Relaxed structures from a DFT study of these cases:
- a Ga dangling bond (backed by three N) with added Br near the interface of Si3N4 on the polar faces of GaN
- a Ga dangling bond (backed by three N) near the interface of Si3N4 on the polar faces of GaN

They can include metastable forms and reference structures, such as a clean host or a free molecule. Learned potentials proposed many of the starting structures, and made any amorphous part.

A periodic cell (BrGa75H20N146Si50, charge +1, net moment 1 μB), relaxed in r2SCAN:
292
Lattice="11.4786 0 0 -0.4415 11.4701 0 -0.2932 -0.2245 23.9293" pbc="T T T"
H 7.222 10.306 0.018
N 10.159 1.236 0.444
N 0.031 6.634 0.544
N 9.183 4.407 0.688
N 1.685 0.438 0.835
N 6.992 1.971 0.789
N 3.838 2.719 0.844
N 0.76 3.571 0.841
N 6.134 4.988 0.769
N 2.168 8.861 0.817
N 10.537 9.638 0.768
N 4.301 11.098 0.785
N 3.056 5.78 0.863
N 8.303 7.358 0.921
N 5.264 8.083 0.88
N 7.413 10.408 1.004
Ga 8.735 2.505 1.248
Ga 10.131 7.845 1.339
Ga 9.229 10.973 1.302
Ga 6.529 0.279 1.443
Ga 0.401 1.683 1.355
Ga 5.693 3.176 1.404
Ga 10.947 4.881 1.418
Ga 4.755 6.269 1.404
Ga 1.78 7.036 1.354
Ga 0.839 10.185 1.368
Ga 3.372 0.906 1.452
Ga 2.581 4.087 1.461
Ga 7.849 5.566 1.459
Ga 6.998 8.617 1.547
Ga 3.917 9.341 1.48
N 0.354 1.743 3.328
N 8.797 2.51 3.258
N 10.965 4.838 3.334
N 1.691 7.089 3.335
N 10.105 7.848 3.299
N 0.813 10.125 3.343
N 9.219 10.939 3.278
N 6.534 0.199 3.393
N 3.473 0.95 3.399
N 5.654 3.265 3.362
N 2.57 4.008 3.4
N 7.876 5.553 3.376
N 4.814 6.32 3.37
N 7.003 8.613 3.45
N 3.911 9.364 3.399
Ga 7.015 2 3.94
Ga 1.679 0.451 3.97
Ga 10.087 1.237 3.971
Ga 3.902 2.738 4.013
Ga 0.799 3.515 3.978
Ga 9.21 4.27 3.974
Ga 6.103 5.036 4.005
Ga 3.025 5.813 3.968
Ga -0.053 6.606 4.005
Ga 8.352 7.338 4.007
Ga 5.232 8.084 4.041
Ga 2.121 8.861 3.995
Ga 10.527 9.647 3.953
Ga 7.458 10.426 3.987
Ga 4.345 11.158 4.039
N 1.685 0.456 5.946
N 10.085 1.222 5.933
N 7.013 1.991 5.907
N 0.804 3.518 5.93
N 9.215 4.277 5.926
N 6.117 5.04 5.946
N 3.024 5.812 5.931
N 8.344 7.345 5.948
N 2.13 8.867 5.941
N 10.521 9.643 5.91
N 7.459 10.409 5.938
N 3.903 2.747 5.967
N -0.066 6.585 5.953
N 5.232 8.09 5.974
N 4.347 11.156 5.986
Ga 6.575 0.211 6.559
Ga 3.448 0.965 6.588
Ga 0.368 1.741 6.579
Ga 8.764 2.495 6.57
Ga 5.686 3.249 6.556
Ga 2.569 4.034 6.563
Ga 10.978 4.792 6.578
Ga 7.885 5.556 6.552
Ga 4.785 6.299 6.586
Ga 1.712 7.084 6.58
Ga 10.101 7.877 6.587
Ga 7.006 8.625 6.562
Ga 3.893 9.357 6.573
Ga 0.803 10.135 6.572
Ga 9.217 10.91 6.588
N 6.576 0.199 8.518
N 0.367 1.744 8.546
N 8.759 2.5 8.525
N 5.692 3.246 8.505
N 2.565 4.035 8.521
N 10.993 4.791 8.535
N 7.883 5.567 8.493
N 4.788 6.282 8.539
N 1.718 7.085 8.528
N 10.107 7.899 8.539
N 6.997 8.627 8.509
N 3.89 9.332 8.512
N 0.805 10.115 8.534
N 3.452 0.964 8.565
N 9.22 10.908 8.553
Ga 1.649 0.421 9.148
Ga 3.916 2.798 9.11
Ga 9.206 4.301 9.118
Ga 6.136 5.021 9.145
Ga -0.055 6.6 9.129
Ga 8.335 7.354 9.111
Ga 5.238 8.075 9.125
Ga 4.365 11.106 9.07
Ga 10.079 1.228 9.175
Ga 6.999 1.979 9.168
Ga 0.832 3.514 9.216
Ga 3.013 5.802 9.19
Ga 2.132 8.857 9.197
Ga 7.453 10.395 9.172
Ga 10.541 9.67 9.262
N 9.202 4.338 11.046
N 8.345 7.376 11.029
N 4.335 11.054 11.008
N 1.656 0.39 11.103
N 10.062 1.242 11.12
N 6.996 1.959 11.145
N 3.921 2.797 11.067
N 6.145 4.987 11.104
N -0.056 6.633 11.052
N 5.247 8.043 11.068
N 7.435 10.394 11.145
N 0.84 3.518 11.231
N 3.009 5.793 11.153
N 2.145 8.833 11.167
Ga 3.472 0.935 11.323
N 10.549 9.734 11.301
Ga 10.965 4.864 11.644
Ga 6.487 0.155 11.711
Ga 8.78 2.563 11.693
Ga 7.878 5.624 11.708
Ga 4.805 6.253 11.7
Ga 10.09 7.892 11.726
Ga 7.002 8.589 11.694
Ga 3.932 9.278 11.726
Ga 0.36 1.691 11.809
Ga 5.682 3.219 11.758
Ga 1.675 7.049 11.811
Ga 2.618 4.034 11.9
Ga 9.131 10.998 11.857
Ga 0.913 10.099 11.978
H 0.275 1.45 13.353
N 6.131 -0.011 13.55
N 8.964 2.945 13.549
Br 3.354 1.139 13.604
N 10.792 5.202 13.578
N 8.074 5.774 13.63
N 5.001 6.124 13.609
N 9.994 7.816 13.627
N 6.982 8.29 13.59
N 1.414 7.099 13.743
N 4.042 8.703 13.736
N 2.997 4.263 13.846
N 9.045 -0.011 13.936
N 5.631 3.175 13.885
H -0.022 4.532 13.995
N 1.482 9.78 13.986
H 6.605 3.437 14.082
Si 9.152 4.573 14.076
H 4.245 9.643 14.112
Si 8.396 7.42 14.151
Si 5.488 7.642 14.196
Si -0.223 6.835 14.267
Si 4.621 4.664 14.384
H 0.473 2.648 14.47
Si 2.368 8.339 14.49
H 9.341 10.961 14.486
Si 5.624 1.326 14.583
Si 6.98 11.162 14.628
Si 8.85 1.708 14.712
N 0.551 3.412 15.146
N 7.275 1.366 15.287
Si 2.15 3.948 15.313
Si 0.848 10.577 15.296
N 1.487 0.782 15.64
N 9.207 4.333 15.744
N 10.63 10.636 15.732
N 10.097 1.84 15.931
N 5.692 7.658 15.906
N 8.466 7.854 15.861
N 6.6 10.178 15.949
N 4.701 0.496 16.002
N 3.304 2.782 15.964
N -0.39 6.793 16.02
N 4.729 4.834 16.116
Si 10.611 3.464 16.179
N 2.811 8.044 16.174
Si 3.024 1.161 16.348
Si -0.141 0.788 16.352
H 9.039 5.121 16.356
N 1.952 5.282 16.42
Si 7.042 8.588 16.455
Si 9.797 7.582 16.909
Si 4.38 7.939 16.908
N 1.265 9.988 16.923
Si 4.575 3.368 17.038
Si 5.296 10.87 16.966
H 6.436 2.069 17.089
Si 3.449 5.415 17.224
Si 0.486 5.765 17.172
Si -0.376 10.18 17.346
N 4.249 9.581 17.545
N 11.077 4.207 17.619
Si 2.51 9.161 17.626
N 5.72 2.374 17.756
H 6.811 6.038 17.842
N 2.591 1.354 17.986
N 10.282 8.902 17.972
N -0.143 0.301 18.062
N 9.397 6.425 18.096
N 4.072 6.71 18.114
N 6.881 0.123 18.206
N 3.499 4.016 18.223
N 7.084 8.761 18.168
H 1.904 0.685 18.314
N 0.6 6.751 18.604
H 8.753 2.126 18.659
Si 7.926 5.982 18.802
Si 7.382 10.349 18.908
Si 2.67 2.743 18.979
N 9.646 2.196 19.141
Si 10.062 3.878 19.064
Si 5.938 1.267 19.187
N 8.355 4.416 19.34
Si 10.561 6.508 19.387
N 2.112 8.845 19.356
Si 10.354 0.675 19.467
N 8.978 10.659 19.543
Si 6.501 8.116 19.736
Si 10.107 9.285 19.678
Si 4.278 6.278 19.845
N 4.983 -0.061 19.963
N 1.289 3.027 19.981
Si 1.603 7.267 19.96
N 3.814 2.311 20.147
N 10.927 4.973 20.084
N 5.428 4.896 20.169
N 2.565 5.855 20.277
N 7.498 6.849 20.256
N 9.897 7.759 20.34
N 4.894 7.918 20.293
N 6.636 9.744 20.334
N 6.407 2.47 20.396
Si 7.124 4.034 20.45
N 2.142 0.319 20.522
Si 1.119 4.653 20.628
N -0.025 9.879 20.622
Si 1.72 10.063 20.599
Si 3.776 0.741 20.806
Si 4.904 3.368 20.782
Si 4.783 9.733 20.821
Si 1.129 1.592 21.075
H -0.384 10.691 21.142
N 10.99 0.928 21.162
Si 8.69 7.361 21.487
H 0.173 8.233 21.538
N 0.708 7.365 21.575
N 3.141 9.881 21.687
Si 7.262 10.091 21.931
N 8.361 0.284 22.155
N 7.365 4.306 22.183
N 0.774 4.831 22.333
N 8.202 8.739 22.331
N 4.52 3.645 22.431
N 9.547 6.021 22.371
N 5.531 10.148 22.417
H 7.561 0.82 22.513
N 4.081 0.944 22.48
Si 9.799 1.259 22.517
N 1.677 2.304 22.548
N 10.121 3.034 22.524
H 5.499 6.125 22.566
Si -0.165 6.238 22.659
Si 8.971 4.394 22.845
Si 5.792 4.73 22.954
Si 4.053 10.833 22.969
Si 3.43 2.409 23.055
Si 0.378 3.353 23.051
H 1.935 8.632 23.724
H 10.169 9.394 23.676
H 7.953 7.286 23.84
H 5.01 7.914 23.79

A periodic cell (BrGa75H20N146Si50, charge +3, net moment 1 μB), relaxed in r2SCAN:
292
Lattice="11.4786 0 0 -0.4415 11.4701 0 -0.2932 -0.2245 23.9293" pbc="T T T"
H 7.198 10.32 0.005
N 10.153 1.232 0.437
N 0.019 6.635 0.538
N 9.177 4.404 0.683
N 10.524 9.641 0.737
N 6.979 1.972 0.772
N 3.833 2.723 0.834
N 0.742 3.579 0.839
N 6.128 4.99 0.753
N 2.167 8.866 0.783
N 4.295 11.095 0.776
N 8.286 7.358 0.901
N 5.254 8.089 0.853
N 1.673 0.47 0.991
N 3.039 5.78 0.996
N 7.403 10.41 0.99
Ga 8.716 2.51 1.246
Ga 10.101 7.845 1.327
Ga 9.21 10.973 1.295
Ga 6.536 0.283 1.442
Ga 0.302 1.75 1.388
Ga 5.702 3.185 1.403
Ga 10.923 4.894 1.421
Ga 4.832 6.288 1.406
Ga 1.703 7.087 1.377
Ga 0.806 10.119 1.361
Ga 3.462 0.925 1.476
Ga 2.541 4.003 1.488
Ga 7.851 5.567 1.452
Ga 6.996 8.626 1.537
Ga 3.92 9.344 1.476
N 8.79 2.509 3.249
N 0.349 1.741 3.326
N 10.956 4.838 3.33
N 4.791 6.316 3.344
N 1.686 7.089 3.321
N 10.099 7.851 3.282
N 0.81 10.139 3.307
N 9.211 10.939 3.265
N 6.526 0.201 3.384
N 3.461 0.952 3.394
N 5.646 3.264 3.352
N 2.561 4.014 3.396
N 7.866 5.555 3.364
N 6.992 8.611 3.435
N 3.902 9.365 3.384
Ga 7.01 1.999 3.95
Ga 1.673 0.455 3.999
Ga 10.065 1.231 3.982
Ga 3.905 2.744 4.03
Ga 0.781 3.525 3.998
Ga 9.196 4.269 3.98
Ga 6.1 5.031 4.008
Ga 3.016 5.816 3.999
Ga -0.074 6.605 4.012
Ga 8.342 7.339 4.008
Ga 5.227 8.089 4.042
Ga 2.123 8.869 3.999
Ga 10.509 9.649 3.952
Ga 7.448 10.424 3.991
Ga 4.348 11.153 4.048
N 1.678 0.453 5.944
N 10.079 1.22 5.927
N 7.006 1.99 5.903
N 0.799 3.515 5.928
N 9.207 4.275 5.92
N 6.107 5.041 5.936
N 3.016 5.811 5.932
N -0.07 6.584 5.944
N 8.338 7.344 5.939
N 2.12 8.867 5.927
N 10.519 9.643 5.896
N 7.453 10.407 5.93
N 3.895 2.746 5.963
N 5.223 8.085 5.962
N 4.339 11.154 5.979
Ga 6.571 0.209 6.568
Ga 3.444 0.962 6.602
Ga 0.358 1.738 6.594
Ga 8.757 2.494 6.579
Ga 5.683 3.249 6.565
Ga 2.562 4.03 6.581
Ga 10.967 4.792 6.587
Ga 7.879 5.556 6.558
Ga 4.781 6.298 6.6
Ga 1.702 7.085 6.592
Ga 10.094 7.877 6.592
Ga 7 8.622 6.568
Ga 3.887 9.354 6.58
Ga 0.794 10.131 6.586
Ga 9.211 10.906 6.595
N 6.57 0.194 8.516
N 0.362 1.739 8.545
N 8.754 2.495 8.523
N 5.687 3.243 8.503
N 2.56 4.03 8.524
N 10.988 4.788 8.531
N 7.877 5.563 8.489
N 4.783 6.278 8.539
N 1.713 7.082 8.527
N 10.102 7.895 8.534
N 6.991 8.622 8.506
N 3.884 9.327 8.507
N 0.8 10.11 8.533
N 9.216 10.902 8.548
N 3.447 0.959 8.562
Ga 3.913 2.792 9.12
Ga 9.2 4.296 9.124
Ga -0.061 6.597 9.136
Ga 8.33 7.349 9.117
Ga 5.234 8.071 9.134
Ga 4.361 11.101 9.078
Ga 1.644 0.417 9.158
Ga 10.072 1.222 9.183
Ga 6.994 1.974 9.175
Ga 0.826 3.51 9.226
Ga 6.133 5.017 9.154
Ga 3.008 5.799 9.199
Ga 2.128 8.854 9.208
Ga 7.449 10.39 9.178
Ga 10.536 9.666 9.273
N 9.199 4.331 11.046
N 8.342 7.369 11.03
N 4.332 11.045 11.009
N 1.653 0.382 11.105
N 10.059 1.235 11.121
N 6.993 1.952 11.145
N 3.919 2.788 11.068
N 6.143 4.981 11.106
N -0.059 6.625 11.054
N 5.244 8.036 11.071
N 7.431 10.387 11.144
N 0.836 3.511 11.231
N 3.006 5.785 11.156
N 2.143 8.826 11.169
Ga 3.469 0.923 11.334
N 10.545 9.727 11.302
Ga 6.484 0.147 11.715
Ga 8.777 2.556 11.699
Ga 10.961 4.857 11.65
Ga 7.876 5.617 11.714
Ga 4.803 6.245 11.706
Ga 10.087 7.886 11.732
Ga 7 8.583 11.7
Ga 3.93 9.27 11.735
Ga 0.355 1.683 11.815
Ga 5.681 3.212 11.764
Ga 1.671 7.043 11.815
Ga 2.615 4.022 11.893
Ga 9.126 10.992 11.865
Ga 0.91 10.091 11.984
H 0.275 1.447 13.357
N 6.126 -0.021 13.552
Br 3.347 1.146 13.605
N 8.959 2.937 13.554
N 10.791 5.19 13.582
N 8.072 5.764 13.634
N 4.995 6.114 13.616
N 9.996 7.805 13.631
N 6.981 8.28 13.593
N 1.418 7.084 13.747
N 4.042 8.693 13.74
N 9.042 -0.021 13.936
N 5.635 3.166 13.888
N 3.005 4.252 13.855
H -0.024 4.519 13.998
N 1.484 9.769 13.985
H 6.612 3.422 14.08
Si 9.149 4.562 14.082
H 4.246 9.634 14.116
Si 8.397 7.409 14.154
Si 5.487 7.633 14.201
Si -0.222 6.822 14.269
Si 4.64 4.652 14.399
H 0.473 2.641 14.479
Si 2.37 8.328 14.493
H 9.337 10.949 14.484
Si 5.624 1.316 14.588
Si 6.978 11.151 14.628
Si 8.847 1.698 14.716
N 0.551 3.404 15.156
N 7.273 1.354 15.292
Si 2.148 3.936 15.332
Si 0.849 10.569 15.294
N 1.485 0.774 15.642
N 10.631 10.624 15.732
N 9.208 4.327 15.752
N 10.093 1.831 15.938
N 5.694 7.644 15.911
N 8.468 7.841 15.864
N 4.698 0.487 16.005
N 3.308 2.775 15.962
N -0.386 6.781 16.025
N 6.599 10.165 15.951
N 4.738 4.822 16.128
Si 10.609 3.455 16.187
N 2.814 8.033 16.179
Si -0.142 0.777 16.348
Si 3.021 1.153 16.349
H 9.037 5.116 16.36
N 1.958 5.273 16.429
Si 7.043 8.575 16.454
Si 9.801 7.57 16.909
Si 4.383 7.93 16.911
N 1.267 9.981 16.923
Si 4.574 3.354 17.045
Si 5.295 10.858 16.962
H 6.433 2.055 17.093
Si 3.457 5.402 17.231
Si 0.49 5.755 17.174
Si -0.374 10.168 17.341
N 11.082 4.196 17.632
Si 2.514 9.154 17.619
N 4.252 9.57 17.552
N 5.72 2.359 17.764
H 6.813 6.022 17.851
N 2.59 1.347 17.992
N 10.289 8.888 17.975
N -0.143 0.288 18.063
N 9.403 6.414 18.102
N 4.075 6.7 18.122
N 6.885 0.109 18.208
N 3.505 4.008 18.238
N 7.088 8.746 18.169
H 1.893 0.681 18.306
H 8.77 2.12 18.634
N 0.607 6.735 18.613
Si 7.932 5.972 18.804
Si 7.385 10.334 18.903
Si 2.671 2.735 18.979
Si 10.07 3.866 19.073
Si 5.949 1.251 19.185
N 9.644 2.185 19.153
N 8.365 4.409 19.354
Si 10.566 6.498 19.388
N 2.118 8.835 19.358
Si 10.349 0.658 19.454
N 8.979 10.642 19.55
Si 6.504 8.104 19.731
Si 10.112 9.272 19.675
Si 4.284 6.272 19.843
N 4.988 -0.073 19.974
N 1.297 3.017 20.009
Si 1.612 7.258 19.955
N 10.94 4.964 20.104
N 3.798 2.304 20.169
N 5.434 4.892 20.189
N 2.571 5.847 20.293
N 7.501 6.841 20.262
N 9.909 7.746 20.348
N 4.898 7.908 20.3
N 6.638 9.732 20.335
N 6.4 2.461 20.403
Si 7.121 4.024 20.444
N 2.141 0.303 20.53
Si 1.138 4.653 20.627
N -0.021 9.864 20.631
Si 1.721 10.047 20.594
Si 3.775 0.731 20.799
Si 4.9 3.361 20.773
Si 4.789 9.717 20.814
Si 1.121 1.571 21.067
H -0.384 10.676 21.143
N 10.984 0.914 21.163
Si 8.692 7.357 21.48
H 0.178 8.224 21.543
N 0.719 7.357 21.588
N 3.141 9.864 21.695
Si 7.27 10.078 21.924
N 8.357 0.277 22.157
N 7.361 4.298 22.184
N 8.214 8.732 22.34
N 4.501 3.649 22.433
N 0.805 4.821 22.356
N 9.55 6.01 22.374
N 5.538 10.131 22.424
H 7.55 0.816 22.495
N 4.072 0.929 22.486
Si 9.791 1.253 22.488
N 10.117 3.03 22.524
N 1.647 2.242 22.588
H 5.487 6.13 22.566
Si -0.168 6.23 22.639
Si 8.964 4.393 22.837
Si 5.793 4.73 22.927
Si 3.433 2.398 23.037
Si 0.357 3.339 23.039
Si 4.062 10.817 22.951
H 10.127 9.38 23.646
H 1.934 8.621 23.689
H 7.936 7.298 23.82
H 5.014 7.932 23.763

A periodic cell (BrGa75H20N146Si50, charge +4), relaxed in r2SCAN:
292
Lattice="11.4786 0 0 -0.4415 11.4701 0 -0.2932 -0.2245 23.9293" pbc="T T T"
H 7.207 10.298 0.017
N 10.153 1.228 0.442
N 0.024 6.63 0.543
N 9.178 4.398 0.687
N 6.984 1.966 0.814
N 3.836 2.715 0.843
N 0.75 3.566 0.844
N 6.126 4.983 0.762
N 2.163 8.858 0.809
N 10.531 9.635 0.76
N 4.294 11.093 0.787
N 1.677 0.45 0.902
N 3.044 5.773 0.914
N 8.294 7.35 0.916
N 5.257 8.08 0.872
N 7.406 10.401 1.001
Ga 8.739 2.503 1.259
Ga 10.116 7.844 1.345
Ga 9.219 10.963 1.309
Ga 0.363 1.699 1.379
Ga 5.684 3.184 1.417
Ga 10.935 4.88 1.428
Ga 4.773 6.274 1.407
Ga 1.752 7.05 1.371
Ga 0.824 10.159 1.37
Ga 6.526 0.261 1.457
Ga 3.398 0.908 1.472
Ga 2.562 4.055 1.476
Ga 7.845 5.562 1.463
Ga 3.913 9.333 1.488
Ga 6.993 8.611 1.551
N 0.348 1.739 3.334
N 8.789 2.504 3.255
N 10.958 4.833 3.335
N 1.686 7.084 3.334
N 10.1 7.844 3.296
N 0.809 10.128 3.334
N 9.212 10.934 3.276
N 6.529 0.197 3.395
N 3.464 0.947 3.405
N 5.65 3.259 3.363
N 2.564 4.008 3.402
N 7.869 5.548 3.373
N 4.801 6.314 3.362
N 6.996 8.607 3.448
N 3.905 9.361 3.398
Ga 1.672 0.448 3.989
Ga 10.074 1.227 3.98
Ga 7.011 1.994 3.955
Ga 3.899 2.736 4.024
Ga 0.788 3.515 3.99
Ga 9.201 4.268 3.981
Ga 6.1 5.033 4.01
Ga 3.019 5.812 3.987
Ga -0.065 6.602 4.012
Ga 8.345 7.334 4.011
Ga 5.228 8.083 4.045
Ga 2.119 8.861 4.001
Ga 10.517 9.643 3.956
Ga 7.453 10.418 3.994
Ga 4.342 11.15 4.049
N 10.08 1.219 5.932
N 7.008 1.987 5.911
N 0.801 3.513 5.932
N 9.209 4.272 5.925
N 6.109 5.037 5.944
N 3.018 5.808 5.935
N 8.338 7.34 5.946
N 2.123 8.864 5.939
N 10.518 9.64 5.907
N 7.453 10.405 5.938
N 1.68 0.452 5.951
N 3.897 2.743 5.969
N -0.07 6.58 5.952
N 5.225 8.085 5.972
N 4.341 11.154 5.988
Ga 6.571 0.207 6.566
Ga 3.443 0.959 6.597
Ga 0.361 1.736 6.586
Ga 8.76 2.492 6.576
Ga 5.683 3.247 6.562
Ga 2.563 4.03 6.573
Ga 10.971 4.789 6.582
Ga 7.882 5.553 6.554
Ga 4.78 6.296 6.593
Ga 1.704 7.081 6.585
Ga 10.095 7.873 6.587
Ga 7.002 8.62 6.564
Ga 3.888 9.352 6.576
Ga 0.796 10.13 6.579
Ga 9.212 10.906 6.591
N 6.57 0.195 8.521
N 0.363 1.741 8.548
N 8.756 2.497 8.527
N 5.686 3.243 8.508
N 2.562 4.03 8.527
N 10.989 4.787 8.535
N 7.879 5.563 8.492
N 4.785 6.279 8.541
N 1.714 7.081 8.528
N 10.102 7.893 8.538
N 6.993 8.623 8.509
N 3.886 9.329 8.513
N 0.801 10.112 8.537
N 3.447 0.961 8.571
N 9.216 10.905 8.552
Ga 1.642 0.419 9.148
Ga 3.912 2.793 9.115
Ga 9.202 4.297 9.117
Ga 6.133 5.019 9.142
Ga -0.059 6.596 9.127
Ga 8.33 7.35 9.108
Ga 5.236 8.071 9.124
Ga 4.362 11.103 9.071
Ga 10.075 1.225 9.176
Ga 6.997 1.975 9.166
Ga 0.828 3.51 9.218
Ga 3.01 5.8 9.188
Ga 2.128 8.853 9.193
Ga 7.449 10.391 9.168
Ga 10.535 9.665 9.255
N 9.2 4.335 11.047
N 8.341 7.373 11.03
N 4.329 11.051 11.016
N 1.652 0.389 11.109
N 10.061 1.241 11.122
N 6.994 1.954 11.145
N 3.916 2.79 11.08
N 6.144 4.984 11.103
N -0.058 6.629 11.053
N 5.246 8.039 11.07
N 7.43 10.391 11.144
N 0.838 3.515 11.235
N 3.01 5.79 11.154
N 2.142 8.828 11.166
Ga 3.464 0.927 11.321
N 10.543 9.729 11.3
Ga 10.963 4.859 11.637
Ga 6.485 0.152 11.701
Ga 8.778 2.559 11.69
Ga 5.683 3.216 11.745
Ga 7.877 5.619 11.697
Ga 4.807 6.249 11.692
Ga 10.087 7.887 11.717
Ga 7.001 8.588 11.69
Ga 3.929 9.271 11.713
Ga 0.354 1.691 11.813
Ga 1.673 7.045 11.797
Ga 9.127 10.996 11.843
Ga 2.613 4.034 11.894
Ga 0.904 10.097 11.952
H 0.274 1.45 13.361
N 6.125 0.001 13.549
Br 3.345 1.167 13.621
N 8.956 2.943 13.551
N 10.792 5.196 13.579
N 8.076 5.776 13.629
N 5.018 6.114 13.611
N 9.992 7.801 13.625
N 6.981 8.296 13.595
N 1.415 7.097 13.743
N 4.043 8.692 13.74
N 9.037 -0.012 13.936
N 5.638 3.172 13.893
N 3.002 4.278 13.852
H -0.022 4.522 13.987
N 1.484 9.767 13.986
H 6.614 3.434 14.08
Si 9.153 4.567 14.075
H 4.247 9.636 14.106
Si 8.392 7.422 14.152
Si 5.491 7.641 14.195
Si -0.224 6.821 14.267
Si 4.633 4.655 14.388
H 0.468 2.648 14.468
Si 2.376 8.333 14.48
H 9.332 10.953 14.477
Si 5.634 1.347 14.571
Si 6.977 11.159 14.622
Si 8.851 1.702 14.707
N 0.552 3.404 15.155
N 7.273 1.36 15.29
Si 2.148 3.948 15.313
Si 0.839 10.558 15.295
N 1.487 0.763 15.647
N 9.209 4.336 15.747
N 10.624 10.626 15.733
N 10.089 1.837 15.935
N 5.695 7.648 15.909
N 8.469 7.849 15.865
N 6.594 10.17 15.945
N 4.71 0.512 16.008
N 3.297 2.778 15.968
N -0.385 6.788 16.025
N 4.734 4.825 16.126
Si 10.608 3.459 16.181
N 2.815 8.032 16.178
Si -0.156 0.779 16.35
Si 3.019 1.159 16.343
H 9.035 5.125 16.354
N 1.958 5.279 16.432
Si 7.043 8.58 16.453
Si 9.8 7.574 16.909
Si 4.386 7.923 16.912
N 1.258 9.975 16.923
Si 4.561 3.359 17.036
Si 5.308 10.871 16.959
H 6.435 2.058 17.103
Si 3.455 5.409 17.232
Si 0.484 5.757 17.174
Si -0.384 10.173 17.345
N 4.233 9.583 17.519
N 11.078 4.201 17.628
Si 2.499 9.15 17.631
N 5.682 2.322 17.75
H 6.814 6.028 17.848
N 2.57 1.345 17.982
N 10.282 8.892 17.979
N -0.144 0.293 18.064
N 9.405 6.424 18.11
N 4.073 6.706 18.123
N 6.873 0.109 18.211
N 3.5 4.013 18.236
N 7.077 8.756 18.168
H 1.842 0.702 18.28
N 0.605 6.741 18.612
H 8.76 2.119 18.655
Si 7.932 5.97 18.801
Si 7.381 10.34 18.912
Si 2.671 2.732 18.98
N 9.647 2.188 19.149
Si 10.067 3.865 19.068
Si 5.92 1.238 19.197
N 8.366 4.41 19.349
Si 10.569 6.5 19.395
N 2.117 8.834 19.358
Si 10.353 0.668 19.469
N 8.977 10.652 19.544
Si 6.505 8.114 19.734
Si 10.103 9.286 19.673
Si 4.286 6.269 19.848
N 4.981 -0.093 19.972
N 1.307 3.016 20.005
Si 1.611 7.255 19.959
N 3.838 2.281 20.122
N 10.948 4.963 20.091
N 5.439 4.888 20.164
N 2.573 5.849 20.291
N 7.514 6.853 20.258
N 9.892 7.754 20.35
N 4.9 7.907 20.296
N 6.641 9.735 20.341
N 6.411 2.461 20.378
N 2.142 0.304 20.521
Si 7.133 4.021 20.451
Si 1.143 4.646 20.639
N -0.027 9.863 20.629
Si 1.721 10.049 20.604
Si 3.776 0.723 20.806
Si 4.903 3.36 20.771
Si 4.785 9.712 20.833
Si 1.124 1.572 21.079
N 10.988 0.911 21.166
H -0.393 10.666 21.16
Si 8.687 7.352 21.51
H 0.173 8.231 21.544
N 0.684 7.348 21.56
N 3.134 9.861 21.697
Si 7.261 10.086 21.939
N 8.354 0.281 22.152
N 7.36 4.291 22.182
N 0.783 4.818 22.343
N 8.204 8.734 22.341
N 4.51 3.634 22.42
N 9.547 6.003 22.367
N 5.529 10.135 22.422
H 7.548 0.823 22.485
N 4.082 0.931 22.479
Si 9.794 1.249 22.52
N 10.12 3.025 22.519
N 1.668 2.272 22.566
H 5.489 6.116 22.553
Si -0.171 6.224 22.67
Si 8.965 4.38 22.85
Si 5.786 4.723 22.949
Si 4.053 10.819 22.976
Si 3.433 2.396 23.057
Si 0.365 3.337 23.055
H 1.935 8.625 23.717
H 10.156 9.386 23.669
H 7.938 7.281 23.837
H 5.006 7.914 23.782
